Formula & Space group & Case & Theory & Remark & Result \\
\hline
monoclinic ordered In$_{0.125}$Al$_{0.875}$N & Cm & substitutional Pt impurity at the In site, an ordered alloy & r²SCAN with HSE06 band edges & spin-orbit coupling matters here, and is left out; less sure for a partly filled d or f shell; an unsure finite-size correction; the host's gap may be too narrow & charge-state transition level (2−/3−) referenced to the VBM 4.20 eV; charge-state transition level (2−/3−) under the CBM 0.33 eV \\
cobalt interstitial in amorphous Nb$_2$O$_5$ & - & mean over cells' lowest sites & HSE06 on r²SCAN geometries & not checked against measurements; a learned potential made the glass; charge or spin leaves the guest in some cells; an electronic state is unsure & charge-state transition level (2+/0) referenced to the VBM 3.96 eV \\
GaAs & - & substitutional Ta impurity at the Ga site, in its lowest form at each charge & DFT-r2SCAN & - & charge-state transition level (+/0) referenced to the VBM 0.37 eV; d(E$_T$ − E$_V$)/dp, +1/0 level -9 meV/GPa; pressure derivative of the (+1/0) level depth below the conduction-band minimum 119 meV/GPa \\
HfZrO4 & Pc & Al on Zr's site, net spin 2 μB at charge +1 and 1 μB at charge 0 & DFT-HSE06 & the same atoms are lower as another defect; the host itself traps this carrier about as well & charge-state transition level (+/0) referenced to the VBM 0.54 eV; charge-state transition level (+/0) under the CBM 5.08 eV \\